| compound | space group | case | method | remark | result |
|---|---|---|---|---|---|
| beta-gallia | C2/m, No. 12 | Cl–S complex (Cl_O–S_O), charge +1, on the O site with 3 Ga at 1.84 to 1.94 Å, atom: S with 3 Ga at 2.18 to 2.29 Å and 2 O at 2.81 Å, part of the defect | r²SCAN | - | Bader charge of S (ground state) -0.95 e |
| clean (-111) face of ZrO2 in the monoclinic phase | - | S atom (in F3S; bonded to 3 F, and to O of the surface) of reacted SF4 (split into F3S (on O and Zr) and F (on Zr)), surface concentration Γ = 0.75 nm⁻² | r2SCAN on r2SCAN+rVV10 geometries | other products may be lower | Bader charge of S (ground state) 2.48 e |
| additional S atom in a-Ru50Ta50 | - | in one cell, at the highest saddle of the easiest endless path, with nearby atoms Ru 2.30, Ta 2.32, Ta 2.34, Ta 2.41, Ru 2.64, Ta 2.66, Ta 2.89 Å away | r²SCAN | a learned potential made the glass | Bader charge of S -1.17 e; rough partial volume of S 15.7 Å³; largest displacement of a host atom (one of Ta) 0.89 Å |
| iridium dioxide | P42/mnm, No. 136 | S bound to the Ir vacancy, S adjacent to 3 O | r²SCAN | - | Bader charge of S 2.24 e; Bader volume of S 8.2 Å³ |
| Ti5Si3 | P63/mcm | interstitial S, most stable site, S next to 6 Ti | r²SCAN | - | Bader charge of S -1.52 e; Bader volume of S 18.1 Å³ |
| bare Cu(100) | - | S atom (bonded to H and C, and to 2 Cu of the surface) of intact adsorbed EtSH, coverage 0.99 per nm² | r2SCAN on r2SCAN+rVV10 geometries | - | Bader charge of S (ground state) -0.06 e; Bader charge of S (with the core hole, counting its charge) -0.20 e; adsorbate's gain of Bader electrons with the core hole (which overstates the charge transfer) 0.72 |
| clean (001) face of TiSi2 in the C54 structure | - | S atom (bonded to 2 Si and Ti of the surface) of reacted SOCl2 (split into S (on Si and Ti), O (on Si and Ti) and 2 × Cl (on Ti)), surface concentration Γ = 0.64 nm⁻² | r2SCAN on r2SCAN+rVV10 geometries | the thin slab distorts; the surface is metastable, as it has a lower form; other products may be lower | Bader charge of S (ground state) -1.27 e; Bader charge of S (with the core hole, counting its charge) -0.88 e; adsorbate's gain of Bader electrons with the core hole (which overstates the charge transfer) 0.63 |
| tungsten monocarbide | P-6m2, No. 187 | S_i migration, S sits on an C site and kicks that C out at equilibrium, highest saddle for migration in the (001) plane, coordination 3 C, 2 W | r²SCAN | - | Bader charge of S -0.59 e; Bader volume of S 10.3 Å³ |